{"formula": "NiO", "case": "sheet", "xc": "rSCAN", "remark": "doubtful", "vacuum work function [eV]": 5.03}
{"formula": "TiMoSe3Te", "case": "2D slab", "xc": "WC", "remark": "doubtful", "vacuum work function [eV]": 4.64}
{"formula": "SnZrS2Se2", "case": "2D slab, both in-plane lattice constants changed by +1.2%", "xc": "DFT (PBE)", "vacuum work function [eV]": 6.04}
{"formula": "TiSe2", "case": "2D slab, both in-plane lattice constants changed by +1%", "xc": "DFT (PBE)", "vacuum work function [eV]": 5.35}
{"formula": "TiPSe3", "case": "2D slab", "xc": "DFT-LDA", "vacuum work function [eV]": 4.25}
{"formula": "YCBr", "case": "sheet", "xc": "DFT (r2SCAN)", "vacuum work function [eV]": 4.55}
{"formula": "ReSTe", "case": "2D slab", "xc": "DFT (r2SCAN)", "remark": "doubtful", "vacuum work function [eV]": 3.81}
{"formula": "WSeTe", "case": "2D slab", "xc": "DFT (PBE)", "remark": "doubtful", "vacuum work function [eV]": 4.52}
{"formula": "MoSSe", "case": "sheet", "xc": "DFT (r2SCAN)", "remark": "doubtful", "vacuum work function [eV]": 5.15}
{"formula": "NbS2", "case": "2D slab", "xc": "DFT (r2SCAN)", "vacuum work function [eV]": 5.42}
{"formula": "Ti2STe2Se", "case": "sheet, +0.5% biaxial strain in its plane", "xc": "revPBE", "vacuum work function [eV]": 4.87}
{"formula": "Sn2TeS2Se", "case": "2D slab", "xc": "MS2", "remark": "doubtful", "vacuum work function [eV]": 5.28}
{"formula": "WNbS2Se2", "case": "2D slab, -1% uniaxial strain along the shortest lattice vector", "xc": "DFT (PBE)", "remark": "doubtful", "vacuum work function [eV]": 5.33}
{"formula": "MoTe2", "case": "2D slab", "xc": "DFT-LDA", "vacuum work function [eV]": 4.70}
{"formula": "VTe2", "case": "2D slab", "xc": "DFT (PBEsol)", "vacuum work function [eV]": 5.07}
{"formula": "CuO", "case": "sheet, on the lattice of SnO", "xc": "hybrid DFT (HSE06)", "remark": "doubtful: this k-mesh is coarse for a metal", "vacuum work function [eV]": 4.85}